Calculated properties

Calculations on CaBaGe$_2$ [#62] with r2SCAN yield an E$_f$ of -0.69 eV per atom.
Calculations on ZnSn2 [Fm-3m] with r2SCAN yield an E$_f$ of 0.16 eV per atom.